BEEF-vdW run on ordered ZrBr1.5Cl1.5 in No. 189, neutral zirconium-on-bromine antisite, 24-atom cell, from the pure elements (remark: doubtful: it includes the strain energy of another functional's geometry) finished: energy of formation = 5.1 eV
r²SCAN+SOC run on Mg4Au3In in No. 166 finished: electronic DOS in a window of about ±0.4 eV centered on the Fermi energy = 0.273 states/eV per atom
HSE06 hybrid DFT run on CuAgZnBr4 in No. 16 finished: formation energy from the elements = -0.8 eV/atom
GGA-PBEsol run on NdOBr (neodymium oxybromide) in No. 129, (100)-oriented surface, 4.0 Å film finished: total magnetic moment per atom = 1.0 μ_B/atom
r2SCAN meta-GGA run on KNa2Sb in No. 225 finished: V/N = 29 Å³ per atom
HSE06 hybrid DFT run on Ta2Ru3IrAl2 in No. 99, neutral tantalum vacancy defect (8-fold site), 32-atom cell, from the pure elements (remark: doubtful: it includes the strain energy of another functional's geometry) finished: energy of formation = 3.2 eV
HSE06 hybrid DFT run on AgHg2BSe4 in No. 82, bismuth dopant on a mercury site (site 1 of 2), 1 in 8 finished: theoretical maximum gap around the Fermi energy = 0.611 eV, theoretical energy gap between occupied and unoccupied states = 0.000 eV
HSE06 hybrid DFT run on Pt3Pd5 in No. 166, neutral palladium vacancy defect (site 1 of 3), 32-atom cell finished: electronic DOS in a window of about ±0.4 eV centered on the Fermi energy = 1.078 states/eV per atom
GGA-PBEsol run on InAl2C in No. 194, (10-10)-oriented surface, 8.1 Å film finished: surface formation energy = 1.2 J/m^2
rev-vdW-DF2 run on Bi4SeS3Cl4 in Pm finished: V/N = 26 Å³ per atom
r²SCAN+SOC run on Ni3Zn3Ga in R-3m, Hg substituting for Ga, 1 in 4 finished: electronic DOS in a window of about ±0.4 eV centered on the Fermi energy = 0.426 states/eV per atom
GGA-PBEsol run on Zr4CoPt in P4/mcc (remark: without LO-TO splitting) finished: maximum zone-center phonon frequency (no LO-TO splitting) = 220 cm-1
r2SCAN meta-GGA run on AgIn2Sn2 in I4mm, (110) surface, 11.5 Å film finished: electronic DOS in a window of about ±0.2 eV centered on the Fermi energy = 0.396 states/eV per atom
GGA-PBEsol run on TaCoAl2 in P4/mmm (remark: without LO-TO splitting) finished: maximum zone-center phonon frequency (no LO-TO splitting) = 388 cm-1
HSEsol run on MnP-type nickel monosilicide, (001)-oriented surface, 8.3 Å film finished: vacuum work function = 4.6 eV; vs experiment: NiSi (Pnma): work function 4.82 eV
r2SCAN meta-GGA run on Ni2H in No. 164 finished: electronic DOS in a window of about ±0.4 eV centered on the Fermi energy = 1.040 states/eV per atom, DOS spin polarization near EF = -58.36 %, maximum local spin moment = 0.391 Bohr magnetons
mBEEF run on ZrNbSb in Pnma, (100) surface, 3.7 Å film finished: vacuum work function = 3.6 eV
vdW-DF3-opt1 run on ScZr4Cu in No. 123 finished: theoretical energy gap = 0.0 eV
HSE06 hybrid DFT run on Mg3CdZn2Se6 in No. 8, neutral cadmium-on-zinc antisite (site 2 of 2), 36-atom cell, from the pure elements (remark: doubtful: it includes the strain energy of another functional's geometry) finished: energy of formation = 0.2 eV
rev-vdW-DF2 run on Ba2Cu4Zn5 in C2/m finished: electronic DOS in a window of about ±0.4 eV centered on the Fermi energy = 0.451 states/eV per atom
r²SCAN+SOC run on Zr2Ni2Au in No. 127, tungsten dopant on a zirconium site, 1 in 12 finished: electronic DOS in a window of about ±0.4 eV centered on the Fermi energy = 0.658 states/eV per atom
r2SCAN meta-GGA run on Y5ZrSb6 in No. 12, neutral antimony vacancy defect (site 2 of 2), 36-atom cell finished: average outward displacement of the defect's nearest neighbors = 0.042 Å, max. displacement of host atoms = 0.164 Å
r2SCAN meta-GGA run on CrFeNi14 in P4/mmm, Pd substituting for Ni (site 1 of 5), 1 in 28 finished: ΔE_sub = 0.2 eV
HSE06 hybrid DFT run on CdAlSbSe in R3m finished: theoretical maximum gap around the Fermi energy = 1.230 eV, theoretical energy gap between occupied and unoccupied states = 1.230 eV
GGA-PBEsol run on BaNiF4 (barium nickel fluoride) in No. 36, (010)-oriented surface, 14.4 Å film finished: total magnetic moment per atom = 0.3 μ_B/atom
GGA-PBEsol run on In2Ga2Al2AsSb5 in No. 1 finished: V/N = 30 Å³ per atom
r²SCAN+D3(BJ) run on Hf4ZrS4Se6 in No. 8, two-dimensional (2D) nanosheet, 1 layer finished: formation energy from the elements = -1.6 eV/atom
r2SCAN meta-GGA run on Ga3NP2 in No. 119, (100)-oriented surface, 5.5 Å film finished: average nearest-neighbor distance ⟨dNN⟩ = 2.134 Å, z_max − z_min of the slab's atomic positions = 4.298 Å, shortest interatomic contact = 1.950 Å
HSE06 hybrid DFT run on triclinic copper tungstate, (100)-oriented surface, 4.6 Å film (remark: not the ground state) finished: E_vac − E_CBM = 4.3 eV
HSE06 hybrid DFT run on CuV2O6 (copper metavanadate) in No. 2, (110)-oriented surface, 12.8 Å film finished: maximum local spin moment = 0.765 Bohr magnetons
r2SCAN meta-GGA run on MnAl in Pm-3m, Ge substituting for Al, 1 in 16 finished: electronic DOS in a window of about ±0.4 eV centered on the Fermi energy = 0.528 states/eV per atom, DOS spin polarization near EF = -41.56 %, net magnetic moment of the simulation cell (spin only) = 51.98 Bohr magnetons, maximum local spin moment = 3.373 Bohr magnetons
PET-OMat-S (machine-learned potential) run on Pt3Sn in No. 194, (0001)-oriented surface, 4.6 Å film finished: surface formation energy = 1.0 J/m^2